Calculated properties

At the r²SCAN with spin–orbit coupling level, positive charge carriers (holes) in ordered AgIn0.5Ga0.5Te2 [I-4, no. 82] (remark: The undoped crystal's own electrons and holes change the coefficient by 10 μV/K or more up to 10¹⁸ per cm³ at 600 K and up to 10¹⁹ at 900 K, and the second set's often at heavier doping and lower temperature too. Those values hang on the gap, and on giving electrons and holes the same relaxation time. r2SCAN usually makes a gap too narrow. HSE06 gives these bands a gap of 0.93 eV) shows a Seebeck coefficient at 300 K (doping 1e+18 per cm³) of 412 μV/K, a Seebeck coefficient at 300 K (doping 1e+19 per cm³) of 234 μV/K, a Seebeck coefficient at 300 K (doping 1e+20 per cm³) of 102 μV/K and a Seebeck coefficient at 300 K (doping 1e+21 per cm³) of 32 μV/K.
According to HSE06 with spin–orbit coupling, positive charge carriers (holes) in tetragonal barium peroxide has a Seebeck coefficient at 300 K (doping 1e+18 per cm³) of 717 μV/K, a Seebeck coefficient at 300 K (doping 1e+19 per cm³) of 519 μV/K, a Seebeck coefficient at 300 K (doping 1e+20 per cm³) of 325 μV/K and a Seebeck coefficient at 300 K (doping 1e+21 per cm³) of 157 μV/K.